tetragonal InRh$_{2}$U$_{2}$ (No. 127), neutral In-site vacancy, 30-atom supercell, referenced to the pure elements by GGA-PBEsol => formation energy 2.61 eV
Sr2Au3AgAl4 (C222), Ga substituting for Al (site 3 of 3), 1 in 12 by optB88-vdW (remark: doubtful: it includes the strain energy of another functional's geometry) => energy of substitution 0.14 eV
tetragonal ordered Ge$_{0.6}$Si$_{0.4}$ (001) surface (No. 141), 20.9 Å slab, dangling bonds saturated with H by optPBE-vdW => CBM depth below vacuum 3.94 eV
Pd2TeSe2S (P21), (100) surface, 6.1 Å film by HSE06 hybrid DFT => calculated band gap 1.47 eV
triclinic Cu$_{2}$Ag$_{7}$ (100) surface (No. 2), 9.3 Å thick layer by r2SCAN meta-GGA => surface energy 1.13 J/m^2
CaRhZn (Pnma), (010) surface, 13.1 Å film by r2SCAN+rVV10 (remark: doubtful: it includes the strain energy of another functional's geometry) => surface energy 1.25 J/m^2
Hf3Ru2Pd (P4/mmm), (101) surface, 12.1 Å film by HSE06 hybrid DFT => calculated band gap 0.00 eV
monoclinic OsHBrCl$_{5}$ (No. 8) by rev-vdW-DF2 => magnetic moment 0.37 μ_B/atom
rock-salt indium(III) arsenide, Si replacing As, 1 of 16 replaced by r2SCAN meta-GGA => lattice constant a 5.682 Å, mean distance between the dopant and its 6 nearest neighbours 2.849 Å, ΔV$_{atom}$/V$_{atom}$ -0.072 %
trigonal Ga$_{2}$Pd$_{2}$ScY (No. 164) by r2SCAN meta-GGA => average volume per atom 18.6 Å³/atom
MgCd5S4Te2 (Cm), Au substituting for Cd (site 3 of 5), 1 in 15 by HSE06 hybrid DFT (remark: doubtful) => energy of substitution 2.14 eV
trigonal ordered Cd$_{0.875}$Zn$_{0.125}$S$_{0.625}$Se$_{0.375}$ (No. 156), I replacing Se (site 1 of 3), 1 of 9 replaced by r2SCAN meta-GGA => lattice constant a 4.191 Å, c-axis length 27.78 Å, mean distance between the dopant and its 4 nearest neighbours 3.015 Å, ΔV$_{atom}$/V$_{atom}$ 1.949 %